We ran DFT (r2SCAN) on Na2MgBrClI2 (space group Immm) and found that its electron effective mass is 0.47 mₑ. When Cs2ThIBr5 (space group Cm) is calculated with DFT (r2SCAN), the mean electronic dielectric constant ε∞ is 3.077 and the isotropically averaged refractive index n(λ → ∞) is 1.754. When ordered Ta0.75Nb0.25As0.25Sb0.75 (space group Cm) is calculated with MS1, the density of states within about 0.2 eV of the Fermi energy is 0.241 states/eV per atom. We ran HISS on HgZn5S4Te2 (space group R3) and found that its lowest optical-branch frequency at the BZ center (negative for an imaginary mode) is 44.98 cm⁻¹. When 2H-YCuO2 (space group P63/mmc) is calculated with DFT (PBEsol), the median ħω of optical transitions is 6.098 eV. When ordered Hf0.5Zr1.5Pd (space group P4mm) is calculated with r2SCAN+D3(BJ)-ATM, the ΔHf is -0.5 eV/atom. When AlIn2AuO6 (space group P-1) is calculated with DFT (PBEsol), the ΔHf is -1.6 eV/atom. We ran DFT (LDA) on TlInTi2O7 (space group C2) and found that its calculated electronic band gap is 2.1 eV. When Ba2CuZnSn2 (space group P-6m2) is calculated with DFT (PBEsol), the lowest optical-branch frequency at the BZ center (negative for an imaginary mode) is 53.97 cm⁻¹, the phonon-limited in-plane resistivity ρab at 300 K is 24.41 μΩ·cm, the 300 K lattice-scattering resistivity along c is 1911 μΩ·cm, the λe-ph is 0.246 and the electron mean free path (EMFP) at 300 K is 10.57 nm. When ScTe (space group P6_3/mmc) (+0.8% biaxial strain in the (0001) plane) is calculated with hybrid DFT (HSE06) (remark: without LO-TO splitting), the top zone-centre optical mode is 223 cm⁻¹. We ran DFT (LDA) on Sr3Se2Te (space group P-3m1) and found that its K0 is 46 GPa. We ran DFT (r2SCAN) on LaHfPd2Ga2 (space group P-3m1) and found that its theoretical density is 9.176 g/cm3, its average nearest-neighbor distance is 2.738 Å, its lattice parameter along the a axis is 4.416 Å, its unit-cell parameter c is 7.177 Å and its average distance from the Hf site to its 12 nearest neighbors is 2.910 Å.